First-principles data

compound	system	method	remark	isotropic hf interaction constant a of ⁶⁹Ga [MHz]	axial hyperfine coupling constant b of ⁶⁹Ga (with A∥ = a + 2b) [MHz]
hexagonal gallium mononitride	substitutional Li impurity at the Ga site next to a substitutional Mn impurity at the Ga site, charge -2, spin 2, about Cs symmetry, nucleus: Ga with 4 N at 1.93 to 1.96 Å, 3.23 Å from the atom with the most spin, mean of 2 alike	DD-PBE0 on HSE06 geometries	the isotropic part lacks core polarization	13.2	0.73
monoclinic gallia	substitutional Li impurity at the Ga site next to a substitutional S impurity at the O site, charge +1, spin 1/2, on the Ga site with 4 O at a mean 1.84 Å and the O site with 3 Ga at a mean 1.91 Å, about C1 symmetry, nucleus: Ga with 5 O at 1.93 to 2.07 Å and 1 S at 2.38 Å, 2.38 Å from the atom with the most spin	DFT-HSE06	this charge is never the stable one; the isotropic part lacks core polarization	-52.8	-1.24